Crystal, Case, Method, Remark, Result
isolated neutral La–Re atom pair, "lowest electronic state found, head-on collision, by centre-of-mass energy", scalar-relativistic ωB97M-V, "not checked against measurements; lacks spin-orbit coupling, which matters here", classical turning point at 1 eV 1.854 Å; classical turning point at 3 eV 1.786 Å; classical turning point at 10 eV 1.648 Å; classical turning point at 30 eV 1.471 Å; classical turning point at 100 eV 1.236 Å; classical turning point at 300 eV 1.009 Å
isolated neutral Si–Ti atom pair, "lowest electronic state found, head-on collision, by centre-of-mass energy", scalar-relativistic CCSD(T), "not checked against measurements; less sure, as one determinant describes the pair poorly", classical turning point at 100 eV 0.927 Å
isolated neutral Ta–Hg atom pair, "lowest electronic state found, head-on collision, by centre-of-mass energy", scalar-relativistic Hartree-Fock, not checked against measurements, classical turning point at 300 eV 1.016 Å; classical turning point at 1000 eV 0.775 Å; classical turning point at 3000 eV 0.586 Å
"Lu–Lu pair (neutral atoms, isolated)", "lowest electronic state found, head-on collision, by centre-of-mass energy", scalar-relativistic LDA, not checked against measurements, classical turning point at 1 eV 2.083 Å; classical turning point at 3 eV 1.923 Å; classical turning point at 10 eV 1.689 Å; classical turning point at 30 eV 1.448 Å; classical turning point at 100 eV 1.186 Å; classical turning point at 300 eV 0.964 Å